We ran r²SCAN on hcp Ru(11-20) under a thin melt-quenched RuO2 layer (layer of 41 atoms per nm², mean of 2 samples, 80 Å² surface cell) (remark: a learned potential made the layer) and found that its mean interatomic distance of bonded Ru–O pairs linking added atoms and substrate is 2.05 Å and its d_avg of Ru–Ru bonds between added and substrate atoms is 2.91 Å.